crystal  method  remark  result
GeSbTeSe glass (atomic ratio Ge:Sb:Te:Se = 22:9:45:24)  r2SCAN+rVV10  a learned potential made the glass  harmonic heat capacity (100 K) 0.186 J/(g K); harmonic heat capacity (150 K) 0.212 J/(g K); harmonic heat capacity (200 K) 0.223 J/(g K); harmonic heat capacity (250 K) 0.229 J/(g K); harmonic heat capacity (300 K) 0.233 J/(g K); harmonic heat capacity (400 K) 0.237 J/(g K)
Si–Al–Ca–B–O–N glass (16.2 at.% Si, 11.5 at.% Al, 8.1 at.% Ca, 6.8 at.% B, 35.5 at.% O and 21.8 at.% N)  r2SCAN+rVV10  a learned potential made the glass  harmonic heat capacity (500 K) 0.976 J/(g K); harmonic heat capacity (600 K) 1.04 J/(g K)
Hf–Al–Y–La–O glass (18.5 at.% Hf, 7.3 at.% Al, 5.4 at.% Y, 5.1 at.% La and 63.7 at.% O)  r2SCAN+rVV10  a learned potential made the glass  harmonic heat capacity (500 K) 0.390 J/(g K); harmonic heat capacity (600 K) 0.403 J/(g K)
amorphous Ta31Ge30Si24Nb15 oxide  r2SCAN+rVV10  a learned potential made the glass; the cells have voids  harmonic heat capacity (500 K) 0.508 J/(g K); harmonic heat capacity (600 K) 0.532 J/(g K)
In–Zn–Al–O glass (33.2 at.% In, 4.9 at.% Zn, 2.9 at.% Al and 59 at.% O)  r2SCAN+rVV10  a learned potential made the glass  harmonic heat capacity (500 K) 0.440 J/(g K); harmonic heat capacity (600 K) 0.452 J/(g K)
amorphous Sb8Ge5S50Te37  r2SCAN+rVV10  a learned potential made the glass  harmonic heat capacity (500 K) 0.317 J/(g K); harmonic heat capacity (600 K) 0.319 J/(g K)
amorphous C60B30H10 at 1.807 g/cm³  r2SCAN+rVV10  a learned potential made the glass  harmonic heat capacity (100 K) 0.201 J/(g K); harmonic heat capacity (150 K) 0.386 J/(g K); harmonic heat capacity (200 K) 0.585 J/(g K); harmonic heat capacity (250 K) 0.781 J/(g K); harmonic heat capacity (300 K) 0.965 J/(g K); harmonic heat capacity (400 K) 1.28 J/(g K)
B–Al–O–N glass (30.5 at.% B, 13.1 at.% Al, 38.3 at.% O and 18 at.% N)  r2SCAN+rVV10  a learned potential made the glass  harmonic heat capacity (500 K) 1.17 J/(g K); harmonic heat capacity (600 K) 1.27 J/(g K)
GeAsTe glass (atomic ratio Ge:As:Te = 18:30:52)  r2SCAN+rVV10  a learned potential made the glass  harmonic heat capacity (100 K) 0.186 J/(g K); harmonic heat capacity (150 K) 0.213 J/(g K); harmonic heat capacity (200 K) 0.226 J/(g K); harmonic heat capacity (250 K) 0.232 J/(g K); harmonic heat capacity (300 K) 0.236 J/(g K); harmonic heat capacity (400 K) 0.240 J/(g K)
amorphous Sn52In26Ga22 oxide  r2SCAN+rVV10  a learned potential made the glass  harmonic heat capacity (500 K) 0.455 J/(g K); harmonic heat capacity (600 K) 0.470 J/(g K)
SiTeSe glass (atomic ratio Si:Te:Se = 21:49:30)  r2SCAN+rVV10  a learned potential made the glass  harmonic heat capacity (500 K) 0.263 J/(g K); harmonic heat capacity (600 K) 0.265 J/(g K)
amorphous Fe39B25Co21Y15  DFT (r2SCAN)  a learned potential made the glass  harmonic heat capacity (100 K) 0.231 J/(g K); harmonic heat capacity (150 K) 0.314 J/(g K); harmonic heat capacity (200 K) 0.366 J/(g K); harmonic heat capacity (250 K) 0.399 J/(g K); harmonic heat capacity (300 K) 0.421 J/(g K); harmonic heat capacity (400 K) 0.448 J/(g K)
amorphous Ge37S50Se13  r2SCAN+rVV10  a learned potential made the glass  harmonic heat capacity (500 K) 0.451 J/(g K); harmonic heat capacity (600 K) 0.456 J/(g K)
Hf–Si–O glass (18.3 at.% Hf, 15 at.% Si and 66.7 at.% O)  r2SCAN+rVV10  a learned potential made the glass  harmonic heat capacity (100 K) 0.144 J/(g K); harmonic heat capacity (150 K) 0.216 J/(g K); harmonic heat capacity (200 K) 0.274 J/(g K); harmonic heat capacity (250 K) 0.320 J/(g K); harmonic heat capacity (300 K) 0.357 J/(g K); harmonic heat capacity (400 K) 0.408 J/(g K)
GeTeSe glass (atomic ratio Ge:Te:Se = 27:38:35)  r2SCAN+rVV10  a learned potential made the glass  harmonic heat capacity (500 K) 0.256 J/(g K); harmonic heat capacity (600 K) 0.258 J/(g K)
amorphous Fe61Co27B12  DFT (r2SCAN)  a learned potential made the glass  harmonic heat capacity (500 K) 0.465 J/(g K); harmonic heat capacity (600 K) 0.472 J/(g K)
amorphous Hf52Ba32Al16 oxide  r2SCAN+rVV10  a learned potential made the glass  harmonic heat capacity (100 K) 0.144 J/(g K); harmonic heat capacity (150 K) 0.201 J/(g K); harmonic heat capacity (200 K) 0.245 J/(g K); harmonic heat capacity (250 K) 0.277 J/(g K); harmonic heat capacity (300 K) 0.301 J/(g K); harmonic heat capacity (400 K) 0.332 J/(g K)
amorphous Ge8Sb2Te11  r2SCAN+rVV10  a learned potential made the glass  harmonic heat capacity (500 K) 0.233 J/(g K); harmonic heat capacity (600 K) 0.233 J/(g K)
non-crystalline MoYZrAl (atomic ratio Mo:Y:Zr:Al = 51:20:17:12)  DFT (r2SCAN)  a learned potential made the glass  harmonic heat capacity (500 K) 0.286 J/(g K); harmonic heat capacity (600 K) 0.288 J/(g K)
In–Mg–O glass (29.8 at.% In, 12.8 at.% Mg and 57.4 at.% O)  r2SCAN+rVV10  a learned potential made the glass  harmonic heat capacity (500 K) 0.488 J/(g K); harmonic heat capacity (600 K) 0.502 J/(g K)
non-crystalline WTaNi (atomic ratio W:Ta:Ni = 62:27:11)  DFT (r2SCAN)  a learned potential made the glass; some cells are partly ordered  harmonic heat capacity (100 K) 0.105 J/(g K); harmonic heat capacity (150 K) 0.126 J/(g K); harmonic heat capacity (200 K) 0.134 J/(g K); harmonic heat capacity (250 K) 0.139 J/(g K); harmonic heat capacity (300 K) 0.141 J/(g K); harmonic heat capacity (400 K) 0.144 J/(g K)
amorphous Si56Mg38Al6 oxide  r2SCAN+rVV10  a learned potential made the glass  harmonic heat capacity (100 K) 0.272 J/(g K); harmonic heat capacity (150 K) 0.444 J/(g K); harmonic heat capacity (200 K) 0.585 J/(g K); harmonic heat capacity (250 K) 0.700 J/(g K); harmonic heat capacity (300 K) 0.792 J/(g K); harmonic heat capacity (400 K) 0.926 J/(g K)
Al–Ba–Si–B–O glass (22 at.% Al, 10.2 at.% Ba, 6.5 at.% Si, 2 at.% B and 59.3 at.% O)  r2SCAN+rVV10  a learned potential made the glass  harmonic heat capacity (500 K) 0.664 J/(g K); harmonic heat capacity (600 K) 0.697 J/(g K)
Hf–Pb–Si–O glass (28.8 at.% Hf, 4.2 at.% Pb, 1.7 at.% Si and 65.3 at.% O)  r2SCAN+rVV10  a learned potential made the glass  harmonic heat capacity (500 K) 0.315 J/(g K); harmonic heat capacity (600 K) 0.325 J/(g K)
Hf–Al–O–N glass (30.9 at.% Hf, 3.8 at.% Al, 60.7 at.% O and 4.6 at.% N)  r2SCAN+rVV10  a learned potential made the glass  harmonic heat capacity (500 K) 0.333 J/(g K); harmonic heat capacity (600 K) 0.345 J/(g K)
amorphous Co65Fe22Nb13  DFT (r2SCAN)  a learned potential made the glass; some cells are partly ordered  harmonic heat capacity (500 K) 0.387 J/(g K); harmonic heat capacity (600 K) 0.390 J/(g K)
amorphous Si81H7N7C5 at 2.258 g/cm³  r2SCAN+rVV10  a learned potential made the glass  harmonic heat capacity (500 K) 0.890 J/(g K); harmonic heat capacity (600 K) 0.922 J/(g K)
B–Al–Si–O–N glass (20.4 at.% B, 14.3 at.% Al, 8.7 at.% Si, 31.2 at.% O and 25.5 at.% N)  r2SCAN+rVV10  a learned potential made the glass  harmonic heat capacity (100 K) 0.235 J/(g K); harmonic heat capacity (150 K) 0.400 J/(g K); harmonic heat capacity (200 K) 0.552 J/(g K); harmonic heat capacity (250 K) 0.684 J/(g K); harmonic heat capacity (300 K) 0.798 J/(g K); harmonic heat capacity (400 K) 0.973 J/(g K)
GeAsS glass (atomic ratio Ge:As:S = 6:15:79)  r2SCAN+rVV10  a learned potential made the glass  harmonic heat capacity (500 K) 0.582 J/(g K); harmonic heat capacity (600 K) 0.590 J/(g K)
amorphous Si61Ca39 oxide  r2SCAN+rVV10  a learned potential made the glass  harmonic heat capacity (100 K) 0.289 J/(g K); harmonic heat capacity (150 K) 0.442 J/(g K); harmonic heat capacity (200 K) 0.561 J/(g K); harmonic heat capacity (250 K) 0.656 J/(g K); harmonic heat capacity (300 K) 0.732 J/(g K); harmonic heat capacity (400 K) 0.844 J/(g K)
GeSbSe glass (atomic ratio Ge:Sb:Se = 49:18:33)  r2SCAN+rVV10  a learned potential made the glass  harmonic heat capacity (100 K) 0.210 J/(g K); harmonic heat capacity (150 K) 0.250 J/(g K); harmonic heat capacity (200 K) 0.269 J/(g K); harmonic heat capacity (250 K) 0.279 J/(g K); harmonic heat capacity (300 K) 0.285 J/(g K); harmonic heat capacity (400 K) 0.290 J/(g K)
Si3Te5S2 glass  r2SCAN+rVV10  a learned potential made the glass  harmonic heat capacity (100 K) 0.190 J/(g K); harmonic heat capacity (150 K) 0.230 J/(g K); harmonic heat capacity (200 K) 0.257 J/(g K); harmonic heat capacity (250 K) 0.274 J/(g K); harmonic heat capacity (300 K) 0.285 J/(g K); harmonic heat capacity (400 K) 0.297 J/(g K)